Simulation summary

Compound  Symmetry  System  Theory  Result
Ni2O7Y2  Fd-3m  nitrogen substitutional on oxygen (N_O) (next to 2 Ni), 1 out of 28  vdW-DF  total magnetic moment per cell 1 Bohr magnetons; maximum spin magnetic moment on a single atom 0.710 Bohr magnetons
orthorhombic BaSi2  -  sodium substitutional on silicon (Na_Si) (site 2 of 3), 1 out of 16  r2SCAN  total magnetic moment per cell 1 Bohr magnetons; maximum spin magnetic moment on a single atom 0.158 Bohr magnetons
B-Ta2O5  C2/c  Ga substituting for Ta, 25% Ga  TM  total magnetic moment per cell 2 Bohr magnetons; maximum spin magnetic moment on a single atom 0.672 Bohr magnetons
M-type GdO4Ta  C2/c  titanium substitutional on tantalum (Ti_Ta), 1 out of 4  r²SCAN+SOC  total magnetic moment per cell 26.9 Bohr magnetons; maximum spin magnetic moment on a single atom 6.724 Bohr magnetons; maximum absolute site-resolved orbital moment m_orb 0.019 Bohr magnetons